Calculated properties

a mean-field microkinetic model on r2SCAN+rVV10//rev-vdW-DF2 (worse than guessing on published processes) predicts that PtSi deposition on the Si-terminated (011) face of PtSi (indexed with b < a < c) by thermal ALD with successive exposures to Pt(PF3)4, Si2Cl6 and H2 (doses: 10 Pa for 2 s then 100 Pa for 10 s then 100 Pa for 10 s, with 5 s purges) (remark: this model missed its lab check; growth from the precursor alone may be false; saturation is unsure, as dense layers rebuild the surface; no growth of PtSi; that may be false, as this functional puts deposition too far uphill) has a net growth per cycle of platinum at a deposition temperature of 100 °C of 0.00 atoms/nm², a net growth per cycle of silicon at a deposition temperature of 100 °C of 0.00 atoms/nm², a net growth per cycle of platinum at a deposition temperature of 200 °C of 0.00 atoms/nm² and a net growth per cycle of silicon at a deposition temperature of 200 °C of 0.00 atoms/nm².